DFT results

formula  symmetry  case  functional  calculated band gap [eV]  expt.
27R-SiC  R3m  +1% uniaxial strain along [0001]  DFT-r2SCAN  2.3  unstrained SiC (α, P63mc): band gap = 2.9 eV (indirect, approximate)